Simulation summary

When AlInTe3 [Cc] is calculated with r2SCAN+rVV10 and r2SCAN, the elastic constant (C46) is -6.1 GPa. We ran r2SCAN meta-GGA on Ba3Ti2O7 [Fmm2] and found that its elastic constant (C44) is 53.4 GPa, its elastic constant (C55) is 27.5 GPa and its elastic constant (C66) is 53.9 GPa. When TeSe5 [C2] is calculated with r2SCAN+rVV10 and r2SCAN, the elastic constant (C44) is 25.0 GPa, the elastic constant (C55) is 23.7 GPa, the elastic constant (C66) is 8.8 GPa, the elastic constant (C15) is 7.5 GPa, the elastic constant (C25) is -8.6 GPa and the elastic constant (C35) is 0.9 GPa. When Ga2FeSe4 [P-42m] is calculated with r2SCAN and PBEsol+U, the elastic constant (C11) is 69.6 GPa, the elastic constant (C12) is 44.6 GPa, the elastic constant (C13) is 32.5 GPa, the elastic constant (C33) is 68.8 GPa, the elastic constant (C44) is 34.3 GPa and the elastic constant (C66) is 44.2 GPa. We ran r2SCAN meta-GGA on TiZrPb2O6 [Cm] and found that its elastic constant (C46) is 9.8 GPa. When Hg2CuBS4 [I-4] is calculated with r2SCAN meta-GGA, the elastic constant (C11) is 113 GPa, the elastic constant (C12) is 69.6 GPa, the elastic constant (C13) is 67.7 GPa, the elastic constant (C33) is 96.4 GPa, the elastic constant (C44) is 39.0 GPa and the elastic constant (C66) is 39.6 GPa. We ran r2SCAN+U and HSE06 on ScFe2BiO6 [R3] and found that its elastic constant (C15) is -6.5 GPa. We ran r2SCAN meta-GGA on Au3Tb3Sb4 [I-43d] and found that its elastic constant (C11) is 144 GPa, its elastic constant (C12) is 60.0 GPa and its elastic constant (C44) is 45.1 GPa. When Sn2PtFeTa2 [I-42d] is calculated with r2SCAN meta-GGA, the elastic constant (C11) is 293 GPa, the elastic constant (C12) is 131 GPa, the elastic constant (C13) is 123 GPa, the elastic constant (C33) is 296 GPa, the elastic constant (C44) is 81.9 GPa and the elastic constant (C66) is 75.0 GPa. We ran r2SCAN meta-GGA on half-Heusler SnAuHo and found that its elastic constant (C11) is 149 GPa, its elastic constant (C12) is 65.1 GPa and its elastic constant (C44) is 53.2 GPa. When CaBi2MnO6 [R3] is calculated with r2SCAN+U and HSE06, the elastic constant (C15) is -19.5 GPa. We ran r2SCAN meta-GGA on Ag2SbBS4 [Pmn2_1] and found that its elastic constant (C11) is 150 GPa, its elastic constant (C12) is 35.3 GPa, its elastic constant (C13) is 39.0 GPa, its elastic constant (C22) is 79.9 GPa, its elastic constant (C23) is 35.7 GPa and its elastic constant (C33) is 108 GPa. We ran r2SCAN+rVV10 and r2SCAN on SnAu2S3 [Cmc2_1] and found that its elastic constant (C44) is 25.5 GPa, its elastic constant (C55) is 7.6 GPa and its elastic constant (C66) is 7.4 GPa. When BeCdTe2 [P-4m2] is calculated with r2SCAN+rVV10 and r2SCAN, the elastic constant (C11) is 84.3 GPa, the elastic constant (C12) is 23.4 GPa, the elastic constant (C13) is 40.9 GPa, the elastic constant (C33) is 79.1 GPa, the elastic constant (C44) is 27.7 GPa and the elastic constant (C66) is 14.5 GPa. When Y4O13NH9 [P2_1] is calculated with r2SCAN meta-GGA, the elastic constant (C11) is 137 GPa, the elastic constant (C12) is 47.5 GPa, the elastic constant (C13) is 48.0 GPa, the elastic constant (C22) is 115 GPa, the elastic constant (C23) is 44.2 GPa and the elastic constant (C33) is 107 GPa. When AlGa3N4 [Cm] is calculated with r2SCAN meta-GGA, the elastic constant (C44) is 114 GPa, the elastic constant (C55) is 131 GPa, the elastic constant (C66) is 106 GPa, the elastic constant (C15) is 27.0 GPa, the elastic constant (C25) is -16.0 GPa and the elastic constant (C35) is -13.6 GPa. When Mg2Cd3TeS4 [I-4m2] is calculated with r2SCAN+rVV10 and r2SCAN, the elastic constant (C11) is 88.1 GPa, the elastic constant (C12) is 37.6 GPa, the elastic constant (C13) is 50.6 GPa, the elastic constant (C33) is 61.3 GPa, the elastic constant (C44) is 22.2 GPa and the elastic constant (C66) is 11.8 GPa. We ran r2SCAN meta-GGA on TbAl3B4O12 [R32] and found that its elastic constant (C11) is 417 GPa, its elastic constant (C12) is 215 GPa, its elastic constant (C13) is 101 GPa, its elastic constant (C33) is 275 GPa, its elastic constant (C44) is 75.5 GPa and its elastic constant (C14) is 25.8 GPa. We ran r2SCAN+rVV10 and r2SCAN on Cd4TeSe3 [Pmm2] and found that its elastic constant (C44) is 20.7 GPa, its elastic constant (C55) is 20.6 GPa and its elastic constant (C66) is 8.0 GPa. We ran r2SCAN+rVV10 and r2SCAN on AlSiAsS [P3m1] and found that its elastic constant (C11) is 136 GPa, its elastic constant (C12) is 31.2 GPa, its elastic constant (C13) is 10.8 GPa, its elastic constant (C33) is 27.7 GPa, its elastic constant (C44) is 7.1 GPa and its elastic constant (C14) is -4.4 GPa. When Ag2GeO3 [Cmc2_1] is calculated with r2SCAN meta-GGA, the elastic constant (C44) is 42.4 GPa, the elastic constant (C55) is 16.2 GPa and the elastic constant (C66) is 11.1 GPa. When TiBi2CaO6 [R3] is calculated with r2SCAN meta-GGA, the elastic constant (C15) is -13.2 GPa. We ran r2SCAN meta-GGA on Al2InN3 [Cc] and found that its elastic constant (C44) is 90.4 GPa, its elastic constant (C55) is 84.2 GPa, its elastic constant (C66) is 118 GPa, its elastic constant (C15) is 45.9 GPa, its elastic constant (C25) is -40.9 GPa and its elastic constant (C35) is 0.3 GPa. We ran r2SCAN meta-GGA on GaCuSeS [I2_12_12_1] and found that its elastic constant (C44) is 49.0 GPa, its elastic constant (C55) is 47.1 GPa and its elastic constant (C66) is 49.9 GPa. When ZnCdTe2 [Cm] is calculated with r2SCAN+rVV10 and r2SCAN, the elastic constant (C46) is 5.4 GPa. We ran r2SCAN meta-GGA on BaMo2O11Se2 [Cmc2_1] and found that its elastic constant (C11) is 147 GPa, its elastic constant (C12) is 49.6 GPa, its elastic constant (C13) is 50.2 GPa, its elastic constant (C22) is 64.7 GPa, its elastic constant (C23) is 29.3 GPa and its elastic constant (C33) is 68.5 GPa. When MoTl2O4 [C2] is calculated with r2SCAN meta-GGA, the elastic constant (C11) is 36.9 GPa, the elastic constant (C12) is 18.7 GPa, the elastic constant (C13) is 14.2 GPa, the elastic constant (C22) is 37.4 GPa, the elastic constant (C23) is 12.2 GPa and the elastic constant (C33) is 40.6 GPa. When SnTi3O8 [P2] is calculated with r2SCAN meta-GGA, the elastic constant (C44) is 89.5 GPa, the elastic constant (C55) is 124 GPa, the elastic constant (C66) is 82.5 GPa, the elastic constant (C15) is -3.0 GPa, the elastic constant (C25) is -9.7 GPa and the elastic constant (C35) is 0.7 GPa. When LuScO3 [P63cm] is calculated with r2SCAN meta-GGA, the elastic constant (C11) is 261 GPa, the elastic constant (C12) is 134 GPa, the elastic constant (C13) is 110 GPa, the elastic constant (C33) is 287 GPa and the elastic constant (C44) is 87.3 GPa. When Sn2BeMgAs4 [I-4] is calculated with r2SCAN+rVV10 and r2SCAN, the elastic constant (C16) is -1.0 GPa. We ran r2SCAN meta-GGA on LiNa2K3TeO6 [Cc] and found that its elastic constant (C46) is -1.3 GPa. When AuYTe2 [Cm] is calculated with r2SCAN+rVV10 and r2SCAN, the elastic constant (C44) is 7.2 GPa, the elastic constant (C55) is 13.9 GPa, the elastic constant (C66) is 17.0 GPa, the elastic constant (C15) is 11.1 GPa, the elastic constant (C25) is 2.7 GPa and the elastic constant (C35) is -7.9 GPa.